When orthorhombic CsRbInBr5 [Pmmm] is calculated with vdW-DF3-opt2, the volume is 39 Å³ per atom.

We ran SCAN+rVV10 on a neutral In antisite on the Au site in monoclinic Au4In [C2/m] (30-atom cell) and found that its density of states within about 0.4 eV of the Fermi level is 0.255 states/eV per atom.

We ran DFT (LDA) on the (1 1 0) surface of tetragonal platinum [I4/mmm] (21.3 Å film) and found that its density of states within about 0.2 eV of the Fermi level is 1.206 states/eV per atom.

We ran DFT (r2SCAN) on a neutral vacancy on the Rh sublattice in tetragonal Rh2AgZn3 [P4/mmm] (24-atom cell, from the pure elements) and found that its formation energy is 1.1 eV.

When the (0 0 1) surface of monoclinic AuAsTe [C2/m] (13.1 Å film) is calculated with r2SCAN+D3(BJ), the calculated band gap is 0.0 eV.

We ran PBEsol+DMFT on Ba3SrNi2Bi2O12 [P-4m2] and found that its calculated band gap is 0.0 eV.

We ran DFT (PBEsol) on Ti4CuAg11 [Pm-3m] and found that its formation energy is 0.1 eV per atom.

When Li3Ag2Cu [Amm2] is calculated with HISS, the calculated band gap is 0.0 eV.

We ran hybrid DFT (HSE06) on monoclinic Sn2GeSi3N8 [Cc] and found that its mean electron effective mass is 0.39 electron masses.

We ran hybrid DFT (HSE06) on a neutral vacancy on the O sublattice in RhPdO2 delafossite (28-atom cell, from the pure elements) (remark: doubtful: it includes the strain energy of another functional's geometry) and found that its formation energy is 3.1 eV.

We ran hybrid DFT (HSE06) on the (1 1 0) surface of tetragonal CrNi5Zn4 [P4/mmm] (5.5 Å film) and found that its spin polarisation near the Fermi level is 8.80 % and its largest spin moment on one atom is 3.779 μB.

When neutral Li in an interstitial position in orthorhombic In8P7As [Pmmm] (32-atom cell, from the pure elements) is calculated with hybrid DFT (HSE06) (remark: doubtful: it includes the strain energy of another functional's geometry), the formation energy is -0.9 eV.